Simulation summary

crystal, system, functional, remark, result
amorphous HfO2 with 6.7×10¹⁴ OH/cm², "reaction MoOCl4 → MoOCl3* + Cl*, 1.19 nm² supercell", ωB97M-V//r²SCAN+rVV10, not checked against measurements; one patch of a glass that a learned potential made; other bonds change too, "reaction energy with the products still adsorbed and the surface annealed, referenced to the separated reactants -2.45 eV"
amorphous Si3N4 with 4.3×10¹⁴ cm⁻² NH2 and 4.3×10¹⁴ cm⁻² NH, "bis(N,N'-diisopropylacetamidinato)cobalt adsorbed, 2.33 nm² supercell", optB88-vdW//r²SCAN+rVV10, not checked against measurements; one patch of a glass that a learned potential made; the slab has a lower form, molecular ΔE_ads (negative for binding) -1.53 eV
amorphous SiO2 with 4.1 OH per nm², "reaction Ru(tmm)(CO)3 → Ru(tmm)(CO)2* + CO (Ru(tmm)(CO)3 = tricarbonyl(trimethylenemethane)ruthenium) at a full inhibitor layer of phenylphosphonic acid (bound by PhPO3H2 + OH* → PC6H6O3* + H2O; 3.4 per nm²), less one molecule per cell,, 1.45 nm² cell", ωB97M-V//r²SCAN+rVV10, "not checked against measurements; a higher saddle may lie on the way; from a constrained structure, not a true saddle; one patch of a glass that a learned potential made; the constraint may raise the top; the slab has a lower form", "E_TS relative to the separated reactants 2.00 eV; transition-state energy relative to the adsorbed state 2.88 eV; ΔE_TS = E_TS(with inhibitor) − E_TS(without inhibitor), best site on each surface 1.16 eV"
a-Ta2O5 (4.7 OH/nm²) after the reaction O-H* + Mo(NtBu)2(NMe2)2 → O-Mo(NtBu)2(NMe2)* + HNMe2, "H2 adsorbed, 1.27 nm² supercell", r²SCAN+rVV10, not checked against measurements; one patch of a glass that a learned potential made; the reference surface relaxed to a lower form; the slab has a lower form, molecular ΔE_ads (negative for binding) -0.06 eV